DFT results

Crystal & Case & Method & Remark & d(Si–F) between the attacked atom and the F from the molecule [Å] \\
\hline
organosilicate glass (SiCOH) with one methyl group to each Si (modelled as Si22C22O33H66) & reaction Si-CH3 + HF → Si-F + CH4 of one molecule with one Si-CH3 bond, at one 1.84 Å bond picked as typical, with the attacked Si bonded to 3 O and 1 C, and the leaving C to 3 H and 1 Si at angles of 109°, 111° and 113° to the bond, in the product & r²SCAN+rVV10 & the glass is a bond-switching model & 1.59 \\
organosilica glass (SiCOH) with Si:CH3 = 3:2 (model composition Si$_{27}$C$_{18}$O$_{45}$H$_{54}$) & reaction Si-CH3 + HF → Si-F + CH4 of one molecule with one Si-CH3 bond, final state of the reaction at one representative bond, initial d(Si–C) = 1.84 Å, attacked Si bound to 3 O + 1 C, leaving C to 3 H + 1 Si, initial angles to the bond at C = 110°, 111°, 111° & r²SCAN+rVV10 & the glass is a bond-switching model & 1.59 \\
hydrogenated amorphous silicon carbonitride (SiCN:H) with 39% H (modelled as Si36N22C28H54) & reaction Si-H + HF → Si-F + H2 of one molecule with one Si-H bond, at one 1.47 Å bond picked as typical, with the attacked Si bonded to 1 H and 3 N, and the leaving H to 1 Si, in the product & r²SCAN+rVV10 & the glass is a bond-switching model & 1.60 \\